{"formula": "reaction Rh(chd)* → Rh* + chd* on Rh(211)", "case": "chd: 1,3-cyclohexadiene", "xc": "r2SCAN+rVV10//rev-vdW-DF2", "remark": "the same calculation in rev-vdW-DF2 missed its lab check; the slab's lower magnetic state isn't used", "activation energy from the adsorbed reactant [eV]": 0.71}
{"formula": "reaction Ru(CH3C(O)CHC(CH2)O)(acac)2* → Ru(acac)2* + CH3C(O)CHC(CH2)O* on Ru(10-15)", "case": "acac: acetylacetonate", "xc": "RPBE//rev-vdW-DF2", "activation energy from the adsorbed reactant [eV]": 0.36}
{"formula": "reaction Mo(N(CH3)2)* → Mo* + N(CH3)2* on Si-terminated tetragonal MoSi2(112)", "xc": "optB88-vdW//rev-vdW-DF2", "remark": "the same calculation in rev-vdW-DF2 missed its lab check; the saddle has no imaginary mode on a rigid slab; the barrier may be too low, as DFT didn't follow the whole path", "activation energy from the adsorbed reactant [eV]": 0.96}
{"formula": "Mo(CO)2* dissociation into Mo(CO)* and CO* on Mo(111)", "xc": "rev-vdW-DF2", "remark": "this method missed its lab check; the saddle has no imaginary mode on a rigid slab", "activation energy from the adsorbed reactant [eV]": 0.39}
{"formula": "CH3C(CH)O* dissociation into CH3CO* and CH* on W(110)", "xc": "optB88-vdW//rev-vdW-DF2", "remark": "the same calculation in rev-vdW-DF2 missed its lab check", "activation energy from the adsorbed reactant [eV]": 0.51}
{"formula": "elementary step *SiH2N(C(CH3)(NCH(CH3)2))(CH(CH3)2) → *iPr-amd + *SiH2 on NiSi(111) (Ni/Si-terminated)", "case": "iPr-amd: N,N'-diisopropylacetamidinate", "xc": "r2SCAN+rVV10//rev-vdW-DF2", "remark": "the same calculation in rev-vdW-DF2 missed its lab check", "activation energy from the adsorbed reactant [eV]": 0.72}
{"formula": "reaction Ir(MeCp)(cod)* → Ir(cyclo[C(CH2)CHCHCHCH])(cod)* + H* on Ir(211)", "case": "cod: 1,5-cyclooctadiene", "xc": "rev-vdW-DF2", "remark": "this method missed its lab check", "activation energy from the adsorbed reactant [eV]": 0.50, "ETS − E(gas-phase reactant) [eV]": -3.87}
{"formula": "reaction SiH2Cl2* → SiHCl2* + H* on Si-terminated CoSi2(111) precovered with 5.4 SiCl per nm²", "case": "A = 1.12 nm²", "xc": "rev-vdW-DF2", "remark": "this method missed its lab check on clean surfaces' barriers", "activation energy from the adsorbed reactant [eV]": 0.75, "reverse Ea relative to isolated adsorbed products [eV]": 1.05, "ETS − E(gas-phase reactant) [eV]": 0.24}
{"formula": "the reaction Al(CH3)(Cp)* → Al(Cp)* + CH3* on Al-terminated γ-TiAl(110)", "xc": "r2SCAN+rVV10//rev-vdW-DF2", "remark": "the same calculation in rev-vdW-DF2 missed its lab check; the slab's lower magnetic state isn't used", "activation energy from the adsorbed reactant [eV]": 0.09}
{"formula": "the reaction CH3C* → CH2C* + H* on Si-terminated Mo3Si(110)", "xc": "r2SCAN+rVV10//rev-vdW-DF2", "remark": "the same calculation in rev-vdW-DF2 missed its lab check", "activation energy from the adsorbed reactant [eV]": 0.56}
{"formula": "Al(C2H5)3Cl(a) → Al(C2H5)2Cl(a) + C2H5(a), NiAl(110), Al/Ni termination", "xc": "rev-vdW-DF2", "remark": "this method missed its lab check", "activation energy from the adsorbed reactant [eV]": 0.44}
{"formula": "breakup of surface-bound SiHBr into surface-bound SiH and Br fragments on (021)-oriented, Si-terminated C49 TiSi2 (crystal axes chosen so that a < c < b)", "xc": "r2SCAN+rVV10//rev-vdW-DF2", "remark": "the same calculation in rev-vdW-DF2 missed its lab check", "activation energy from the adsorbed reactant [eV]": 0.25}